| crystal | case | method | remark | log10(k∞,max/s⁻¹) at 300 °C | log10(k∞,max/s⁻¹) at 400 °C |
|---|---|---|---|---|---|
| gas-phase reaction Ge(iPr-amd)2 → Ge(iPr-amd) + iPr-amd | iPr-amd: N,N'-diisopropylacetamidinato | a collision-limit estimate on r2SCAN-D4//PBE0-D3(BJ) | not checked against measurements | -2.3 | 1.3 |